formula  symmetry  case  method  remark  volume per atom [Å³/atom]
AlTi2HfN  Cmcm, orthorhombic  -  HISS  -  14.5
Sn8AuPd  P2/c, monoclinic  superlattice with 2/2 periodicity  PBEsol  -  24.2
Ta2YLaO8  Cm, monoclinic  superlattice with 2/2 periodicity  PBEsol  -  13.2
LuHfMnNi2  Pmmn  2 + 2 superlattice  N12  doubtful: it relaxed to a cell whose proportions differ from the given one's by over 8%  15.8
chalcopyrite magnesium silicon arsenide  -  -  PET-MAD-S 1.6 (machine-learned potential)  -  23.5
FeCoRuGe  P3m1  3 + 3 superlattice  HISS  -  12.4
YSiGe  P6/mmm, hexagonal  superlattice with 2/2 periodicity  PET-OMAD-S (machine-learned potential)  -  19.8
In8TeSeS2  Pmm2, orthorhombic  superlattice with 2/2 periodicity  HSE06  -  27.2